Simulation summary

| compound | case | method | remark | result |
|---|---|---|---|---|
| A-lanthanum oxide | zirconium–nitrogen defect pair (Zr_La–N_O), charge +1, spin 1/2, on the O site with 6 La at a mean 2.73 Å, about C1 symmetry, nucleus: Zr with 5 O at 2.05 to 2.22 Å and 1 N at 2.34 Å, part of the defect, 2.34 Å from the atom with the most spin | PBEsol on HSE06 geometries | this charge is never the stable one; the isotropic part is numerically unsure by about 3 MHz; the isotropic part lacks core polarization | isotropic ⁹¹Zr hyperfine coupling a 7.84 MHz |
| 2×2 Al adatom structure of clean AlN(000-1) | reaction CBr4(g) → CBr3* + Br* (dissociative adsorption; CBr3 goes to the Al adatom and Br to the N rest atom) at an adatom and the nearest rest atom (bare Al and bare N), 1.00 nm² surface cell | r²SCAN+rVV10 | - | length of the new C-Al bond in the product 2.00 Å; length of the new Br-N bond in the product 1.93 Å |
| amorphous gallium zinc oxide with an atomic Ga:Zn ratio of 5:1 | O atom (bonded to 3 Ga and 1 Zn at 1.89 to 2.07 Å), undefected host, quenched structure no. 3 | r²SCAN with semicore states | such values missed their lab check; a learned potential made the glass; the sign means little, as η is near 1 | quadrupole coupling C_Q of ¹⁷O -2.42 MHz |
| amorphous SiO2 with 4.1 F per nm² | etch step (*O)SiF3 + F(g) → *O• + SiF4(g) (F• breaking the last Si-O back bond, from the Si side; once the site has reacted with 1 HF), at a site where one Si atom starts bonded to F at 1.56, F at 1.56, F at 1.57, O at 1.60 Å, 1.45 nm² cell | rev-vdW-DF2//r²SCAN+rVV10 | r2SCAN+rVV10 missed its lab check on barriers; one patch of a glass that a learned potential made; one site of one small amorphous model; semilocal DFT tends to lower or remove radicals' barriers; the surface is metastable, as it has a lower form | activation barrier (from the adsorbed state) -0.02 eV; transition-state energy (relative to the separated reactants) -0.48 eV; reverse barrier (from the adsorbed products) 0.65 eV; overall barrier (largest rise from any state to a later one, desorption included) 0.15 eV |
| hydroxylated (001) face of monoclinic-phase HfO2 bearing 7.6 bridging OH groups per square nanometer | Mo atom (bonded to 6 F, and to O of the surface) of intact adsorbed MoF6, θ = 0.95 nm⁻² | PBEsol ΔSCF on r²SCAN+rVV10 geometries | its lab check passed, but had no case like this; its calibration, in a metal, may not carry over; at best metastable, as a reacted form is lower; less sure, as electrons probably drifted into a level that the hole pulls down; functionals disagree widely; less sure for a transition metal in a compound | core-level Mo 3d5/2 binding energy (from the vacuum level of the adsorbate-free surface, calibrated to one measured line) 239.15 eV |
| amorphous In-Ga-Zn oxide (In:Ga:Zn = 1:4:1) | O atom (bonded to 2 Ga and 1 Zn; 2.84 Å from the defect) at an O vacancy holding two H (charge +2; as one H on metal and a hydroxyl; the missing O was bonded to 1 In, 1 Ga and 1 Zn; nearest metals Ga at 2.1 Å, Zn at 2.2 Å, In at 2.7 Å, Ga at 2.8 Å and Zn at 3.1 Å) | DFT-r2SCAN | such values missed their lab check; a learned potential made the glass | quadrupole coupling C_Q of ¹⁷O 5.85 MHz; field-gradient asymmetry η 0.50 |
| aqueous cleavage of the Ga-O bond of Ga(OH)2(H2O)-OZn(OH)(H2O)2 (a cluster model of an oxide of In, Ga, Zn or Sn, such as IGZO or ITO) by OH⁻ | hydrolytic pathway, 1 M etchant, 3 added explicit waters | ωB97M-V/SMD//B3LYP-D4 | this method missed its lab check; the change with temperature is unreliable; the metal has fewer neighbors than in many solids, so may react far more easily than its film; the metal may hold too few waters; ωB97M-V's barriers on metals are below measured ones; forms with a further bridge, which can be much lower, were left out | Gibbs energy barrier at 80 °C (largest rise from the reactants or any minimum reached first) 27.5 kJ/mol; log10 of the Eyring rate per bond in s⁻¹ (80 °C, 1 mol/L of etchant) 8.8 |
| 4H-SiC(0001):OH (one OH per top Si) | reaction O-H* + SiH3(NiPr2) → O-SiH3* + HNiPr2 (first ligand exchange), 0.98 nm² surface cell | HSE06-D3(BJ)//r²SCAN+rVV10 | r2SCAN+rVV10 missed its lab check on barriers; a higher saddle may lie on the way; a lower path may exist; on the hexagonally stacked one of this polytype's two terraces; the by-product is still bonded | reverse barrier (from the adsorbed products) 0.50 eV |
| clean Cu(111) | band of the antisymmetric Mo-C stretch of C bonded to Mo and O (3 modes per cell) at the reacting site after the step Mo(CO)6 → Mo(CO)5* + CO*, cell area 0.9 nm² | DFT-PBEsol | such values missed their lab check in r2SCAN+rVV10; the product may have lower forms | harmonic wavenumber (intensity-weighted mean) 400 cm-1 |
| SiO2 on Si0.5Ge0.5(001) coherently strained to Si | Si dangling bond (backed by two Si and one Ge, a centre of the Pb family) near the interface, 0.9 Å into the Si0.5Ge0.5 from interface 1, total charge -1, reaction: Si-H + H in a bond of the channel → bare Si + H2 | DFT-r2SCAN | one path at one site in one model; the bonds that change differ from those named; the same calculation in HSE06 missed its lab check | forward barrier 0.81 eV |
| SiH3CH3 on Si-precovered (13.4 nm⁻²) Ni-terminated δ-Ni2Si(100), b<a<c | surface cell area 1.05 nm² | RPBE//rev-vdW-DF2 | the same calculation in rev-vdW-DF2 missed its lab check on clean surfaces; it may split as it lands; it binds differently on the clean surface | change in adsorption energy from the clean surface (positive if weaker) 1.24 eV |
| bare Si(001)-2×1 | band of the antisymmetric Si-C stretch of C bonded to four Si (the higher in wavenumber of 2 such; one mode per cell) at the reacting site after the step Si2H6(g) → Si2H5* + H* (at the two atoms of one dimer (bare Si and bare C)), cell area 2.4 nm² | r²SCAN+rVV10 | the product may have lower forms; less sure, as it couples to atoms that were held | share of the named motion in the band 47 % |
| rhombohedral bismuth(III) selenide | substitutional Al impurity at the Bi site | r²SCAN+rVV10 with HSE06 band edges | a further charge may be stable; this method missed its lab check | only stable charge 0.00 e |
| cleavage of the Si–Br bond in the Si(SiH3)3–Br cluster model of halogen-etched silicon by HF2⁻ in aqueous solution | 1 additional explicit water molecule(s), etchant 1 mol/L, associative pathway | ωB97M-V/SMD//B3LYP-D4 | this method missed its lab check; with so few waters the separated reactants lie too high, so the etchant seems too reactive | Gibbs energy of the reactant complex relative to the separated reactants (25 °C) 29.5 kJ/mol; Gibbs energy of the intermediate relative to the separated reactants (adduct, 25 °C) -15.3 kJ/mol; Gibbs energy of the product complex relative to the separated reactants (25 °C) -34.1 kJ/mol |
| surface reaction CH3CH(CH3)NCHCHNC(CH3)CH3_ads → CH3CH(CH3)NCHCNC(CH3)CH3_ads + H_ads on single-crystal Ni(111) | - | rev-vdW-DF2 | not checked against measurements | reaction energy (each species adsorbed separately) -0.22 eV |
| amorphous In-Ga oxide (In:Ga = 1:2) | O atom (neighbours Ga at 1.77 Å (which has 4 O), In at 2.13 Å (4 O), In at 2.14 Å (6 O); 2.95 Å from the defect) at an O vacancy (charge 0; the missing O was bonded to 3 Ga; nearest metals Ga at 1.5 Å, In at 2.2 Å, Ga at 2.8 Å, Ga at 2.9 Å and Ga at 3.4 Å) | r²SCAN with a full core hole | such values missed their lab check; a learned potential made the glass | shift of the onset of the O K-edge absorption (relative to the same atom without the defect) -0.23 eV; shift of the centroid of the O K-edge absorption (relative to the same atom without the defect) 0.14 eV |